[HSE06 on r2SCAN geometries] a-InGaZnO4, O atom (bonded to 1 In and 2 Ga; 2.91 Å from the defect) at an O vacancy (charge +2; the missing O was bonded to 2 In and 1 Ga; nearest metals In at 2.3 Å, Ga at 2.9 Å, In at 3.0 Å, Ga at 3.7 Å and Ga at 3.8 Å) (remark: such values missed their lab check; a learned potential made the glass): electric quadrupole coupling constant C_Q of the O-17 nucleus = 6.21 MHz